{"formula": "Si(001)-(2×1) surface terminated with hydrogen except at the reaction site", "case": "band of the antisymmetric Si-H stretch of SiH3 bonded to Ge (2 modes per cell) at the reacting site after the step SiH4(g) → SiH3* + H* (at the two atoms of one dimer (bare Si and bare Ge)), computational cell 2.4 nm² in area", "xc": "r2SCAN+rVV10", "remark": "the product may have lower forms", "⟨d⟩ of the stretching bonds [Å]": 1.485, "bond-parallel Cartesian force constant k_∥ between the two bonded atoms [eV/Å²]": 16.7}
{"formula": "alpha-Al2O3", "sg": "R-3c", "case": "phosphorus on the oxygen site (PO), defect charge +5, off-center P resembling an interstitial next to a vacancy, scattering by free carriers excluded, 1e20 defects per cm³, at 300 K within the RTA", "xc": "r2SCAN + T-matrix and Boltzmann transport", "remark": "this method missed its lab check on dopants that give free carriers; the defect's scattering is probably a little low", "phonon frequency at 50% cumulative lattice thermal conductivity [THz]": 3.4, "MFP below which phonons contribute 50% of the lattice thermal conductivity [nm]": 55}